Task: estimate the DD-PBE0 on HSE06 geometries result for a complex of a La dopant on a Hf site and an Al dopant on a Si site in hafnon (hafnium silicate) (charge -1, spin 1/2, about C1 symmetry, nucleus: O with 1 Al at 1.69 Å, 1 Hf at 2.02 Å and 1 La at 2.35 Å, 2.47 Å from the atom with the most spin).
Answer: isotropic ¹⁷O HFCC -8.00 MHz, A<sub>dip</sub>(¹⁷O) (A∥ = A<sub>iso</sub> + 2A_dip) -18.8 MHz, ¹⁷O NQCC 2.68 MHz and atomic spin population (Voronoi partitioning) 0.104 electrons

Task: estimate the r2SCAN on HSE06 geometries result for a Cr dopant on a Zr site in baddeleyite (zirconia) (charge 0, spin 1, about C1 symmetry, nucleus: O with 1 Cr at 1.88 Å and 2 Zr at 2.08 Å, 1.88 Å from the atom with the most spin) (remark: in a test radical the isotropic part was over 25% off the all-electron value).
Answer: isotropic ¹⁷O HFCC -1.42 MHz and A<sub>dip</sub>(¹⁷O) (A∥ = A<sub>iso</sub> + 2A_dip) 2.79 MHz

Task: estimate the PBEsol on HSE06 geometries result for Sc on Hf's site next to Ti on Hf's site in HfZrO4 in Pc (polar orthorhombic phase, Hf and Zr in alternate (001) planes, charge 0, spin 1/2, about C1 symmetry, nucleus: O with 1 Sc at 2.16 Å, 1 Ti at 2.16 Å, 1 Zr at 2.28 Å and 2 O at 2.40 to 2.48 Å, with the most spin) (remark: a lower, rearranged state exists).
Answer: isotropic ¹⁷O HFCC -26.0 MHz, A<sub>dip</sub>(¹⁷O) (A∥ = A<sub>iso</sub> + 2A_dip) -86.2 MHz, ¹⁷O NQCC -8.58 MHz and atomic spin population (Voronoi partitioning) 0.583 electrons

Task: estimate the r2SCAN on HSE06 geometries result for a Ca dopant on a Hf site in monoclinic hafnium oxide in P2<sub>1</sub>/c (charge -1, spin 1/2, about C1 symmetry, nucleus: O with 3 Hf at 2.04 to 2.16 Å, 2.65 Å from the atom with the most spin) (remark: this charge is never the stable one; in a test radical the isotropic part was over 25% off the all-electron value).
Answer: isotropic ¹⁷O HFCC -17.7 MHz and A<sub>dip</sub>(¹⁷O) (A∥ = A<sub>iso</sub> + 2A_dip) -16.4 MHz

Q: What does HSE06 give for a Tc dopant on a Mg site in magnesium oxide (charge 0, spin 1/2, about D4h symmetry, nucleus: O with 5 Mg at 2.07 to 2.12 Å and 1 Tc at 2.15 Å, 2.15 Å from the atom with the most spin, mean of 4 alike)?
A: The isotropic ¹⁷O HFCC is -0.70 MHz, the A<sub>dip</sub>(¹⁷O) (A∥ = A<sub>iso</sub> + 2A_dip) is -5.92 MHz, the ¹⁷O NQCC is -2.21 MHz, the asymmetry parameter of the electric-field-gradient (EFG) tensor is 0.64, the atomic spin population (Voronoi partitioning) is 0.039 electrons and the atomic p spin population ρ<sub>p</sub> (PAW sphere) is 0.018 electrons.

Q: What does r2SCAN on HSE06 geometries give for a Be dopant on an Al site in α-alumina in R-3c (charge +2, spin 3/2, about C3 symmetry, nucleus: O with 4 Al at 1.87 to 2.03 Å, 2.47 Å from the atom with the most spin, mean of 3 alike) (remark: in a test radical the isotropic part was over 25% off the all-electron value)?
A: The isotropic ¹⁷O HFCC is -8.73 MHz and the A<sub>dip</sub>(¹⁷O) (A∥ = A<sub>iso</sub> + 2A_dip) is -9.11 MHz.

Q: What does HSE06 give for a complex of a Ga self-interstitial and a Ca dopant on a Ga site in β-gallium oxide in C2/m (charge +1, spin 1/2, on the Ga site with 6 O at a mean 2.00 Å, about C1 symmetry, nucleus: O with 3 Ga at 1.86 to 1.99 Å, 2.96 Å from the atom with the most spin) (remark: this charge is never the stable one)?
A: The isotropic ¹⁷O HFCC is -87.5 MHz, the A<sub>dip</sub>(¹⁷O) (A∥ = A<sub>iso</sub> + 2A_dip) is -13.5 MHz, the ¹⁷O NQCC is 5.77 MHz, the asymmetry parameter of the electric-field-gradient (EFG) tensor is 0.27, the atomic spin population (Voronoi partitioning) is 0.088 electrons and the s-orbital spin population in the atom's PAW sphere is 0.010 electrons.

Q: What does PBEsol on HSE06 geometries give for a complex of a Cu interstitial and a Ge dopant on a Si site in low quartz (silica) (charge +2, spin 1/2, about C1 symmetry, nucleus: O with 1 Si at 1.68 Å, 1 Ge at 1.81 Å and 1 Cu at 1.88 Å, 1.88 Å from the atom with the most spin)?
A: The isotropic ¹⁷O HFCC is -25.4 MHz, the A<sub>dip</sub>(¹⁷O) (A∥ = A<sub>iso</sub> + 2A_dip) is -14.4 MHz, the ¹⁷O NQCC is 5.93 MHz and the atomic spin population (Voronoi partitioning) is 0.082 electrons.

Task: estimate the r2SCAN on HSE06 geometries result for a W dopant on a Ti site in rutile (titanium dioxide) (charge 0, spin 1, about Cs symmetry, nucleus: O with 2 Ti at 1.95 to 2.00 Å and 1 W at 1.99 Å, 4.6 Å from the atom with the most spin, mean of 2 alike) (remark: in a test radical the isotropic part was over 25% off the all-electron value).
Answer: isotropic ¹⁷O HFCC -0.56 MHz and A<sub>dip</sub>(¹⁷O) (A∥ = A<sub>iso</sub> + 2A_dip) -2.57 MHz

Q: What does HSE06 give for an Al dopant on a Ge site in α-quartz germanium dioxide (charge +1, spin 1, about C2 symmetry, nucleus: O with 1 Al at 1.84 Å and 1 Ge at 1.86 Å, with the most spin, mean of 2 alike)?
A: The isotropic ¹⁷O HFCC is -25.1 MHz, the A<sub>dip</sub>(¹⁷O) (A∥ = A<sub>iso</sub> + 2A_dip) is -64.3 MHz, the ¹⁷O NQCC is -13.5 MHz, the asymmetry parameter of the electric-field-gradient (EFG) tensor is 0.67, the atomic spin population (Voronoi partitioning) is 0.868 electrons and the s-orbital spin population in the atom's PAW sphere is 0.013 electrons.

Q: What does PBEsol on HSE06 geometries give for a complex of an O vacancy and a N dopant on an O site in cubic yttrium oxide (charge 0, spin 1/2, about C1 symmetry, nucleus: O with 4 Y at 2.22 to 2.35 Å, 2.22 Å from the atom with the most spin)?
A: The isotropic ¹⁷O HFCC is -12.6 MHz, the A<sub>dip</sub>(¹⁷O) (A∥ = A<sub>iso</sub> + 2A_dip) is -2.92 MHz, the ¹⁷O NQCC is 0.77 MHz and the atomic spin population (Voronoi partitioning) is 0.052 electrons.

Q: What does DD-PBE0 on HSE06 geometries give for Ag on Zn's site next to a vacancy of Zn in wurtzite ZnO in P63mc (charge 0, spin 1/2, about Cs symmetry, nucleus: O with 4 Zn at 1.97 to 1.98 Å, 2.98 Å from the atom with the most spin, mean of 2 alike)?
A: The isotropic ¹⁷O HFCC is -3.78 MHz, the A<sub>dip</sub>(¹⁷O) (A∥ = A<sub>iso</sub> + 2A_dip) is -5.64 MHz, the ¹⁷O NQCC is -0.47 MHz and the atomic spin population (Voronoi partitioning) is 0.030 electrons.